DFT results

| Compound | Case | Method | Remark | Result |
|---|---|---|---|---|
| dried non-crystalline SiO₂ with strained, surface-exposed Si and free OH at an areal density of 1.4 nm⁻² | surface O atom (bonded to Si, and to Al of the adsorbate; 1.0 Å below the adsorbate-free surface's top heavy atom) beside reacted AlMe3 (split into C2H6Al (on O) and CH3 (on Si)), adsorption density 0.69 nm⁻² | r2SCAN ΔSCF on r2SCAN+rVV10 geometries | its lab check passed, but had no case like this; one small patch, and a learned potential made the glass; the surface is metastable, as it has a lower form; other products may be lower | O 1s core ionization energy (relative to the vacuum level of the surface with no adsorbate, calibrated using one experimental peak) 536.58 eV; O 1s binding energy shift relative to the substrate peak -1.59 eV; O 1s initial-state shift vs. the substrate line -1.43 eV; screening component of the substrate-referenced oxygen 1s binding-energy shift -0.16 eV |
| hydroxylated (0001) surface of α-Al₂O₃ with a bridging OH density of 15.3 nm⁻² | surface O atom (bonded to H and Al, and to Ta of the adsorbate; donating 2 H bonds to O; 0.4 Å above the adsorbate-free surface's top heavy atom) beside intact adsorbed TaF5, adsorption density 0.73 nm⁻² | PBEsol ΔSCF on r2SCAN+rVV10 geometries | its lab check passed, but had no case like this; a bond of the surface opens | O 1s core ionization energy (relative to the vacuum level of the surface with no adsorbate, calibrated using one experimental peak) 536.43 eV; O 1s binding energy shift relative to the substrate peak 2.08 eV |
| clean monoclinic HfO₂(1̄11) slab | surface O atom (bonded to 2 Hf, and to Si of the adsorbate; 0.1 Å above the adsorbate-free surface's top heavy atom) beside reacted SiH2(NHtBu)2 (split into C4H12NSi (on Hf and O) and C4H10N (on Hf)), adsorption density 0.76 nm⁻² | r2SCAN ΔSCF on r2SCAN+rVV10 geometries | its lab check passed, but had no case like this; other products may be lower | O 1s core ionization energy (relative to the vacuum level of the surface with no adsorbate, calibrated using one experimental peak) 536.62 eV; O 1s binding energy shift relative to the substrate peak 1.14 eV; O 1s initial-state shift vs. the substrate line 0.43 eV; screening component of the substrate-referenced oxygen 1s binding-energy shift 0.71 eV |
| clean Ir(111) surface | O atom (bonded to C, and to Ir of the surface) of intact adsorbed acetone, adsorption density 0.98 nm⁻² | r2SCAN ΔSCF on r2SCAN+rVV10 geometries | - | Fermi-referenced O 1s XPS binding energy calibrated to a single measured peak 531.94 eV |
| amorphous HfO2 between TaN(001) electrodes with 4.8 more O per nm² | O atom (bonded to 3 Hf at 2.09 to 2.15 Å; 4.3 Å into the amorphous HfO2 from the electrode's outer plane) in a stack | r2SCAN ΔSCF | atoms' shifts narrowly missed their lab check; one small model of the interface; the stack has a lower, rebuilt form; the oxide's binding energies are probably too high | XPS binding energy of O 1s with respect to the Fermi level, calibrated to a single experimental line 530.76 eV |